DFT results

## orthorhombic Ag₂SiTe₃ (Cmc2₁, no. 36)
hybrid DFT (HSE06) results
computed VBM–CBM gap: 1.30 eV